crystal	system	method	final-state (FS) bond length of the new H–N bond [Å]
clean TiN(100) surface	reaction pyrrole → NC4H4* + H* (by N-H scission, with the H going to the surface's N), 1.16 nm² cell	r²SCAN+rVV10	1.02